Simulation summary

CsLuO8S2 (C2/m) by MACE-MPA-0+D3(BJ) (machine-learned potential) → lowest zone-center optical phonon frequency (negative if imaginary) -68.48 cm^-1
ordered In0.5Al0.5P0.5Sb0.5 (R3m), +2% isotropic strain within the (0001) plane by LDA → lowest zone-center optical phonon frequency (negative if imaginary) 52.47 cm^-1
intermetallic MoAg (Cmmm) by PBE (remark: doubtful) → lowest zone-center optical phonon frequency (negative if imaginary) 81.90 cm^-1
ordered Ta0.5Nb0.5P (Imm2), -2% isotropic strain within the (010) plane by PET-MAD-S 1.6 (machine-learned potential) → lowest zone-center optical phonon frequency (negative if imaginary) 156.4 cm^-1
GeNiPtSi (Pmn2_1) by SevenNet-0 (machine-learned potential) → lowest zone-center optical phonon frequency (negative if imaginary) 52.31 cm^-1
Ba2ZnH6 (barium zinc hydride) (I4/mmm) by PET-MAD-S 1.6 (machine-learned potential) → lowest zone-center optical phonon frequency (negative if imaginary) -385.2 cm^-1
BaSrDyTaO6 (F-43m) by SevenNet-0 (machine-learned potential) → lowest zone-center optical phonon frequency (negative if imaginary) -141.5 cm^-1
aluminum tantalate (I-4m2), using the ScTaO4 cell parameters by PBEsol → lowest zone-center optical phonon frequency (negative if imaginary) 136.1 cm^-1
As2GePb (R3m) by PET-OMat-S+D3(BJ) (machine-learned potential) → lowest zone-center optical phonon frequency (negative if imaginary) 39.00 cm^-1
RhPt2 (P-3m1) by PBE → lowest zone-center optical phonon frequency (negative if imaginary) 73.60 cm^-1
ordered W0.5Mo0.5Se2 (P-6m2), +1.2% isotropic strain within the (0001) plane by PET-OMAD-S+D3(BJ) (machine-learned potential) → lowest zone-center optical phonon frequency (negative if imaginary) 31.69 cm^-1
MoSe2, sheet, -2.4% uniaxial strain in its plane, at right angles to a shortest lattice vector by GFN1-xTB (tight binding) → lowest zone-center optical phonon frequency (negative if imaginary) 139.8 cm^-1